Calculated properties

Within rev-vdW-DF2//r2SCAN+rVV10, the removal of one surface atom as GeH(g) on initially bare Si0.5Ge0.5(100), with buckled dimers (p(2×2)), after adsorbing 3.3 HCl per nm² (1.23 nm² cell) (remark: not checked against measurements; an upper bound; one random arrangement of the alloy) is found to have a lowest removal energy found among the sites, with any ligands supplied by the surface of 5.24 eV. The reaction Ge2H6(g) → GeH3* + GeH3* (dissociative adsorption; GeH3 goes to the Ga atom and GeH3 to the Si atom) at the two atoms of one dimer (bare Si and bare Ga) on H-terminated Si(001)-(2×1) except at the reaction site (periodic surface cell, 2.36 nm²) was studied in transition-state theory on rev-vdW-DF2//r2SCAN+rVV10 (remark: r2SCAN+rVV10 missed its lab check on barriers), where its log10 of the reaction rate per free site in s⁻¹ from the gas at 1 Torr and 400 °C equals 1.1, its log10 of the reaction rate per free site in s⁻¹ from the gas at 1 Torr and 600 °C equals 1.4, its log10 of the reaction rate per free site in s⁻¹ from the gas at 1 Torr and 800 °C equals 1.7, its log10 of the reaction rate per free site in s⁻¹ from the gas at 1 Torr and 1000 °C equals 1.8, its log₁₀ of the first-order rate constant for reaction from the adsorbed state, in s⁻¹, at 400 °C equals 8.8 and its log₁₀ of the first-order rate constant for reaction from the adsorbed state, in s⁻¹, at 600 °C equals 9.8.